crystal, system, functional, average bond distance r(Sn–F) [Å], d_avg(Sn–OH) [Å], average Sn–O_w bond distance [Å], number of hydrogen bonds donated to outer-sphere water molecules, number of hydrogen bonds accepted from outer-sphere water molecules
aqueous [SnF(OH)4(H2O)]⁻, "octahedral, singlet", B3LYP-D4/C-PCM with 12 explicit outer waters, 2.058, 2.056, 2.207, 5, 8
water-solvated [SnF₃(OH)(H₂O)₂] complex, "geometry: octahedral, multiplicity: 1", B3LYP-D4/C-PCM with 12 explicit outer waters, 2.009, 2.010, 2.124, 4, 4